Calculations on Cr3Si-type Mo$_{3}$Os (r2SCAN-relaxed structure) with r2SCAN+SOC + Boltzmann transport with a constant mean free path (remark: the same calculation in r2SCAN missed its lab check; the mean Hall coefficient's sign depends on the scattering that is assumed) yield a 295 K ordinary Hall coeff. (low field, − for electrons, + for holes) of -0.188 ×10⁻¹⁰ m³/C.
Calculations on La$_{5}$Ru$_{3}$Al$_{2}$ (space group I2$_{1}$3) (r2SCAN-relaxed structure) with r2SCAN+SOC + Boltzmann transport with a constant mean free path (remark: the same calculation in r2SCAN missed its lab check) yield a 295 K ordinary Hall coeff. (low field, − for electrons, + for holes) of 1.36 ×10⁻¹⁰ m³/C.
With RPBE + Boltzmann transport with electron-phonon scattering, we obtain for SrMg (space group Pm$\bar{3}$m) (remark: the same calculation in r2SCAN missed its lab check on Hall coefficients for a constant mean free path) a 295 K ordinary Hall coeff. (low field, − for electrons, + for holes) of 2.25 ×10⁻¹⁰ m³/C and a phonon-limited μ$_{H}$(295 K) of 11 cm2/V·s.
With PBEsol + Boltzmann transport with electron-phonon scattering, we obtain for L12 ScPd$_{3}$ (remark: the same calculation in r2SCAN missed its lab check on Hall coefficients for a constant mean free path) a 295 K ordinary Hall coeff. (low field, − for electrons, + for holes) of 0.558 ×10⁻¹⁰ m³/C and a phonon-limited μ$_{H}$(295 K) of 4.9 cm2/V·s.
With LAK + Boltzmann transport with a constant mean free path, we obtain for antiperovskite Y$_{3}$InC (r2SCAN-relaxed structure) (remark: the same calculation in r2SCAN missed its lab check; its Fermi surface is small, so slight doping could change this greatly) a 295 K ordinary Hall coeff. (low field, − for electrons, + for holes) of -159 ×10⁻¹⁰ m³/C.
Calculations on Rh$_{5}$Si$_{3}$ (space group Pbam) (r2SCAN-relaxed structure, c < a < b) with r2SCAN+SOC + Boltzmann transport with a constant relaxation time (remark: the same calculation in r2SCAN missed its lab check on Hall coefficients for a constant mean free path) yield an ordinary low-field Hall coefficient R$_{H}$ for B ∥ a at 295 K (negative for electrons) of 1.46 ×10⁻¹⁰ m³/C, a low-field Hall coefficient R$_{0}$ for H ∥ b at T = 295 K of 1.64 ×10⁻¹⁰ m³/C, a 295 K low-field ordinary Hall coefficient (B along c, electrons negative, holes positive) of -0.449 ×10⁻¹⁰ m³/C and an orientationally averaged weak-field ordinary Hall coefficient at 295 K of 0.883 ×10⁻¹⁰ m³/C.
Calculations on ZrNi$_{2}$Si$_{2}$ (space group I4/mmm) (r2SCAN-relaxed structure) with LAK + Boltzmann transport with a constant mean free path (remark: the same calculation in r2SCAN missed its lab check) yield an ordinary low-field Hall coefficient R$_{H}$ for B ∥ a at 295 K (negative for electrons) of 1.02 ×10⁻¹⁰ m³/C, a 295 K low-field ordinary Hall coefficient (B along c, electrons negative, holes positive) of 0.124 ×10⁻¹⁰ m³/C and an orientationally averaged weak-field ordinary Hall coefficient at 295 K of 0.723 ×10⁻¹⁰ m³/C.
With r2SCAN+SOC + Boltzmann transport with a constant mean free path, we obtain for Li4RhH5 (space group I4/mmm) (r2SCAN structure) (remark: the same calculation in r2SCAN missed its lab check) an ordinary low-field Hall coefficient R$_{H}$ for B ∥ a at 295 K (negative for electrons) of -0.038 ×10⁻¹⁰ m³/C, a 295 K low-field ordinary Hall coefficient (B along c, electrons negative, holes positive) of -6.30 ×10⁻¹⁰ m³/C and an orientationally averaged weak-field ordinary Hall coefficient at 295 K of -2.12 ×10⁻¹⁰ m³/C.
Calculations on Hf$_{3}$Ni$_{7}$ (space group P$\bar{1}$) (r2SCAN-relaxed structure, a < b < c) with r2SCAN+SOC + Boltzmann transport with a constant relaxation time (remark: the same calculation in r2SCAN missed its lab check on Hall coefficients for a constant mean free path) yield an orientationally averaged weak-field ordinary Hall coefficient at 295 K of 4.45 ×10⁻¹⁰ m³/C.
With HSE06 + Boltzmann transport with a constant relaxation time, we obtain for B1 ScP (r2SCAN-relaxed structure) (remark: the same calculation in r2SCAN missed its lab check on Hall coefficients for a constant mean free path; the mean Hall coefficient's sign depends on the scattering that is assumed) a 295 K ordinary Hall coeff. (low field, − for electrons, + for holes) of 0.375 ×10⁻¹⁰ m³/C.
With LAK + Boltzmann transport with a constant relaxation time, we obtain for β-brass (CuZn) (space group Pm$\bar{3}$m) (r2SCAN-relaxed structure) (remark: the same calculation in r2SCAN missed its lab check on Hall coefficients for a constant mean free path) a 295 K ordinary Hall coeff. (low field, − for electrons, + for holes) of 0.160 ×10⁻¹⁰ m³/C.
Calculations on TaNi$_{2}$ (space group I4/mmm) (r2SCAN-relaxed structure) with r2SCAN + Boltzmann transport with a constant mean free path (remark: this method missed its lab check; the lattice has imaginary phonons at 295 K in one or more functionals) yield an ordinary low-field Hall coefficient R$_{H}$ for B ∥ a at 295 K (negative for electrons) of 0.796 ×10⁻¹⁰ m³/C, a 295 K low-field ordinary Hall coefficient (B along c, electrons negative, holes positive) of 1.27 ×10⁻¹⁰ m³/C and an orientationally averaged weak-field ordinary Hall coefficient at 295 K of 0.954 ×10⁻¹⁰ m³/C.
With r2SCAN+SOC + Boltzmann transport with a constant relaxation time, we obtain for BaNi$_{2}$Ge$_{2}$ (space group I4/mmm) (r2SCAN-relaxed structure) (remark: the same calculation in r2SCAN missed its lab check on Hall coefficients for a constant mean free path; so anisotropic that a polycrystal's value can lie far from the mean) an ordinary low-field Hall coefficient R$_{H}$ for B ∥ a at 295 K (negative for electrons) of 1.76 ×10⁻¹⁰ m³/C, a 295 K low-field ordinary Hall coefficient (B along c, electrons negative, holes positive) of 0.819 ×10⁻¹⁰ m³/C and an orientationally averaged weak-field ordinary Hall coefficient at 295 K of 1.45 ×10⁻¹⁰ m³/C.
Calculations on Y2Cu2In (space group P4/mbm) (r2SCAN structure) with r2SCAN+SOC + Boltzmann transport with a constant mean free path (remark: the same calculation in r2SCAN missed its lab check) yield an ordinary low-field Hall coefficient R$_{H}$ for B ∥ a at 295 K (negative for electrons) of 0.688 ×10⁻¹⁰ m³/C, a 295 K low-field ordinary Hall coefficient (B along c, electrons negative, holes positive) of 2.04 ×10⁻¹⁰ m³/C and an orientationally averaged weak-field ordinary Hall coefficient at 295 K of 1.14 ×10⁻¹⁰ m³/C.
With PBEsol + Boltzmann transport with a constant mean free path, we obtain for YNi4Si (space group Cmmm) (r2SCAN structure, axes c < a < b) (remark: the same calculation in r2SCAN missed its lab check) an ordinary low-field Hall coefficient R$_{H}$ for B ∥ a at 295 K (negative for electrons) of 0.554 ×10⁻¹⁰ m³/C, a low-field Hall coefficient R$_{0}$ for H ∥ b at T = 295 K of 0.569 ×10⁻¹⁰ m³/C, a 295 K low-field ordinary Hall coefficient (B along c, electrons negative, holes positive) of -0.392 ×10⁻¹⁰ m³/C and an orientationally averaged weak-field ordinary Hall coefficient at 295 K of 0.244 ×10⁻¹⁰ m³/C.
Calculations on Y$_{3}$ReB$_{7}$ (space group Cmcm) (r2SCAN-optimized geometry with lattice parameters a < c < b) with r2SCAN+SOC + Boltzmann transport with a constant relaxation time (remark: the same calculation in r2SCAN missed its lab check on Hall coefficients for a constant mean free path; the mean Hall coefficient's sign depends on the scattering that is assumed) yield an ordinary low-field Hall coefficient R$_{H}$ for B ∥ a at 295 K (negative for electrons) of -12.0 ×10⁻¹⁰ m³/C, a low-field Hall coefficient R$_{0}$ for H ∥ b at T = 295 K of -6.16 ×10⁻¹⁰ m³/C, a 295 K low-field ordinary Hall coefficient (B along c, electrons negative, holes positive) of 6.87 ×10⁻¹⁰ m³/C and an orientationally averaged weak-field ordinary Hall coefficient at 295 K of -3.75 ×10⁻¹⁰ m³/C.
With r2SCAN+SOC + Boltzmann transport with a constant mean free path, we obtain for SrRu$_{4}$Sb$_{12}$ (space group Im$\bar{3}$) (r2SCAN-relaxed structure) (remark: the same calculation in r2SCAN missed its lab check; may not be converged) a 295 K ordinary Hall coeff. (low field, − for electrons, + for holes) of -0.660 ×10⁻¹⁰ m³/C.
With HSE06 + Boltzmann transport with a constant relaxation time, we obtain for Ni$_{3}$InN (space group Pm$\bar{3}$m) (r2SCAN-relaxed structure) (remark: the same calculation in r2SCAN missed its lab check on Hall coefficients for a constant mean free path) a 295 K ordinary Hall coeff. (low field, − for electrons, + for holes) of 6.23 ×10⁻¹⁰ m³/C.
Calculations on SrNi$_{2}$Al$_{9}$ (space group P6/mmm) (r2SCAN-relaxed structure) with PBEsol + Boltzmann transport with a constant relaxation time (remark: the same calculation in r2SCAN missed its lab check on Hall coefficients for a constant mean free path; the mean Hall coefficient's sign depends on the scattering that is assumed) yield an ordinary low-field Hall coefficient R$_{H}$ for B ∥ a at 295 K (negative for electrons) of 4.64 ×10⁻¹⁰ m³/C, a 295 K low-field ordinary Hall coefficient (B along c, electrons negative, holes positive) of 0.925 ×10⁻¹⁰ m³/C and an orientationally averaged weak-field ordinary Hall coefficient at 295 K of 3.40 ×10⁻¹⁰ m³/C.
With PBEsol + Boltzmann transport with a constant mean free path, we obtain for Heusler LuNi$_{2}$Sn (r2SCAN-relaxed structure) (remark: the same calculation in r2SCAN missed its lab check) a 295 K ordinary Hall coeff. (low field, − for electrons, + for holes) of 0.880 ×10⁻¹⁰ m³/C.
Calculations on CaAu$_{2}$Ge$_{2}$ (space group I4/mmm) (r2SCAN-relaxed structure) with LAK + Boltzmann transport with a constant relaxation time (remark: the same calculation in r2SCAN missed its lab check on Hall coefficients for a constant mean free path) yield an ordinary low-field Hall coefficient R$_{H}$ for B ∥ a at 295 K (negative for electrons) of 1.04 ×10⁻¹⁰ m³/C, a 295 K low-field ordinary Hall coefficient (B along c, electrons negative, holes positive) of -0.440 ×10⁻¹⁰ m³/C and an orientationally averaged weak-field ordinary Hall coefficient at 295 K of 0.544 ×10⁻¹⁰ m³/C.
With PBEsol + Boltzmann transport with electron-phonon scattering, we obtain for hexagonal close-packed Pb (remark: the same calculation in r2SCAN missed its lab check on Hall coefficients for a constant mean free path; the phonons aren't converged) an ordinary low-field Hall coefficient R$_{H}$ for B ∥ a at 295 K (negative for electrons) of 0.673 ×10⁻¹⁰ m³/C, a 295 K low-field ordinary Hall coefficient (B along c, electrons negative, holes positive) of 0.878 ×10⁻¹⁰ m³/C, an orientationally averaged weak-field ordinary Hall coefficient at 295 K of 0.742 ×10⁻¹⁰ m³/C and a μ$_{Hall}$ (295 K, e-ph scattering only, from direction-averaged quantities) of 5.1 cm2/V·s.
Calculations on K$_{2}$Ni$_{12}$As$_{7}$ (space group P$\bar{6}$) (r2SCAN-relaxed structure) with PBEsol + Boltzmann transport with a constant mean free path (remark: the same calculation in r2SCAN missed its lab check; the mean Hall coefficient's sign depends on the scattering that is assumed; so anisotropic that a polycrystal's value can lie far from the mean) yield an ordinary low-field Hall coefficient R$_{H}$ for B ∥ a at 295 K (negative for electrons) of -3.16 ×10⁻¹⁰ m³/C, a 295 K low-field ordinary Hall coefficient (B along c, electrons negative, holes positive) of 1.31 ×10⁻¹⁰ m³/C and an orientationally averaged weak-field ordinary Hall coefficient at 295 K of -1.67 ×10⁻¹⁰ m³/C.
Calculations on Hf$_{2}$PdSb$_{3}$ (space group P$\bar{4}$m2) (r2SCAN-relaxed structure) with LAK + Boltzmann transport with a constant mean free path (remark: the same calculation in r2SCAN missed its lab check; so anisotropic that a polycrystal's value can lie far from the mean) yield an ordinary low-field Hall coefficient R$_{H}$ for B ∥ a at 295 K (negative for electrons) of 8.92 ×10⁻¹⁰ m³/C, a 295 K low-field ordinary Hall coefficient (B along c, electrons negative, holes positive) of -2.03 ×10⁻¹⁰ m³/C and an orientationally averaged weak-field ordinary Hall coefficient at 295 K of 5.27 ×10⁻¹⁰ m³/C.
With r2SCAN+SOC + Boltzmann transport with a constant mean free path, we obtain for Ta2V3Si (space group P63/mmc) (r2SCAN structure) (remark: the same calculation in r2SCAN missed its lab check) an ordinary low-field Hall coefficient R$_{H}$ for B ∥ a at 295 K (negative for electrons) of 3.50 ×10⁻¹⁰ m³/C, a 295 K low-field ordinary Hall coefficient (B along c, electrons negative, holes positive) of -3.89 ×10⁻¹⁰ m³/C and an orientationally averaged weak-field ordinary Hall coefficient at 295 K of 1.04 ×10⁻¹⁰ m³/C.
With r2SCAN + Boltzmann transport with a constant mean free path, we obtain for C15 ZrMo$_{2}$ (space group Fd$\bar{3}$m) (r2SCAN-relaxed structure) (remark: this method missed its lab check; the bands' parts of the mean Hall coefficient nearly cancel, so unequal scattering could change even its sign) a 295 K ordinary Hall coeff. (low field, − for electrons, + for holes) of 0.202 ×10⁻¹⁰ m³/C.
With HSE06 + Boltzmann transport with a constant relaxation time, we obtain for LaIr$_{3}$Ge$_{2}$ (space group P6/mmm) (r2SCAN-relaxed structure) (remark: the same calculation in r2SCAN missed its lab check on Hall coefficients for a constant mean free path; so anisotropic that a polycrystal's value can lie far from the mean) an ordinary low-field Hall coefficient R$_{H}$ for B ∥ a at 295 K (negative for electrons) of 1.00 ×10⁻¹⁰ m³/C, a 295 K low-field ordinary Hall coefficient (B along c, electrons negative, holes positive) of -10.5 ×10⁻¹⁰ m³/C and an orientationally averaged weak-field ordinary Hall coefficient at 295 K of -2.84 ×10⁻¹⁰ m³/C.
With r2SCAN + Boltzmann transport with a constant mean free path, we obtain for MoP$_{4}$ (space group C2/c) (r2SCAN-optimized geometry with lattice parameters a < c < b) (remark: this method missed its lab check; its Fermi surface is small, so slight doping could change this greatly; a component's sign depends on the scattering that is assumed; the bands' parts of the mean Hall coefficient nearly cancel, so unequal scattering could change even its sign) an orientationally averaged weak-field ordinary Hall coefficient at 295 K of -47.4 ×10⁻¹⁰ m³/C.
Calculations on SrIn$_{4}$ (space group C2/m) (r2SCAN-optimized geometry with lattice parameters b < c < a) with HSE06 + Boltzmann transport with a constant mean free path (remark: the same calculation in r2SCAN missed its lab check; the mean Hall coefficient's sign depends on the scattering that is assumed; so anisotropic that a polycrystal's value can lie far from the mean) yield an orientationally averaged weak-field ordinary Hall coefficient at 295 K of -1.56 ×10⁻¹⁰ m³/C.
With r2SCAN + Boltzmann transport with a constant mean free path, we obtain for γ-TiAl (r2SCAN-relaxed structure) (remark: this method missed its lab check; a component's sign depends on the scattering that is assumed; the bands' parts of the mean Hall coefficient nearly cancel, so unequal scattering could change even its sign) an ordinary low-field Hall coefficient R$_{H}$ for B ∥ a at 295 K (negative for electrons) of -0.352 ×10⁻¹⁰ m³/C, a 295 K low-field ordinary Hall coefficient (B along c, electrons negative, holes positive) of 0.357 ×10⁻¹⁰ m³/C and an orientationally averaged weak-field ordinary Hall coefficient at 295 K of -0.115 ×10⁻¹⁰ m³/C.
With LAK + Boltzmann transport with a constant mean free path, we obtain for SrAg$_{2}$Si$_{2}$ (space group I4/mmm) (r2SCAN-relaxed structure) (remark: the same calculation in r2SCAN missed its lab check; a component's sign depends on the scattering that is assumed) an ordinary low-field Hall coefficient R$_{H}$ for B ∥ a at 295 K (negative for electrons) of -0.624 ×10⁻¹⁰ m³/C, a 295 K low-field ordinary Hall coefficient (B along c, electrons negative, holes positive) of 0.145 ×10⁻¹⁰ m³/C and an orientationally averaged weak-field ordinary Hall coefficient at 295 K of -0.368 ×10⁻¹⁰ m³/C.
Calculations on ZrSi$_{2}$ (space group Cmcm) (r2SCAN-relaxed structure, c < a < b) with LAK + Boltzmann transport with a constant relaxation time (remark: the same calculation in r2SCAN missed its lab check on Hall coefficients for a constant mean free path; a component's sign depends on the scattering that is assumed; so anisotropic that a polycrystal's value can lie far from the mean) yield an ordinary low-field Hall coefficient R$_{H}$ for B ∥ a at 295 K (negative for electrons) of -15.4 ×10⁻¹⁰ m³/C, a low-field Hall coefficient R$_{0}$ for H ∥ b at T = 295 K of -0.926 ×10⁻¹⁰ m³/C, a 295 K low-field ordinary Hall coefficient (B along c, electrons negative, holes positive) of -20.0 ×10⁻¹⁰ m³/C and an orientationally averaged weak-field ordinary Hall coefficient at 295 K of -12.1 ×10⁻¹⁰ m³/C.